First-principles data

When GaB3P4 (No. 215) is calculated with DFT-PBE, the hardness (Vickers, empirical estimate) is 16.59 GPa, the polycrystalline P-wave velocity is 9.039 km/s, the polycrystalline transverse sound velocity is 5.692 km/s and the θ_D from elastic constants is 777.0 K.